Compound; Symmetry; Case; Theory; Calculated widest gap near the Fermi level [eV]; Calculated gap between filled and empty levels [eV]
sodium lithium rhodium oxide (Na2LiRh3O6); C2/m; P_O (site 2 of 2), 1 in 18; r²SCAN; 0.993; 0.209